First-principles data

Formula	Space group	Case	Functional	Remark	Franck–Condon energy EFC in final charge state 0, from the ground-state geometry of initial charge state -1 [eV]	Electron–phonon coupling strength (Huang–Rhys factor) in charge state 0, from the geometry of charge state -1	Effective phonon energy at charge 0, 0/-1 configuration coordinate [meV]	Franck–Condon energy EFC in final charge state -1, from the ground-state geometry of initial charge state 0 [eV]	Electron–phonon coupling strength (Huang–Rhys factor) in charge state -1, from the geometry of charge state 0	Effective phonon energy at charge -1, 0/-1 configuration coordinate [meV]
monoclinic hafnium oxide	P21/c	calcium-for-hafnium substitution complexed with a vacancy on the oxygen sublattice, 3-fold Hf-coordinated O site, mean distance 2.08 Å, total magnetic moment 0 μB for q = 0 and 1 μB for q = -1, metastable configuration for q = -1	HISS	such values missed their lab check	1.43	45	28	1.45	43	29